With HSE06+BSE, we obtain for BeZnS2 (space group P-4m2) (+3% uniaxial strain along [001]) a refractive index at 589 nm including excitonic effects of 2.581.
With r²SCAN+D3(BJ), we obtain for monoclinic MoSTe (space group #8) (-3% uniaxial strain along [010]) a unit cell dimension a of 13.98 Å, a lattice constant b of 3.250 Å, a c-axis lattice parameter of 10.10 Å, a mass per unit volume of 6.547 g/cm^3, an average nearest-neighbour interatomic distance of 2.499 Å and a shortest Mo nearest-neighbour distance of 2.395 Å.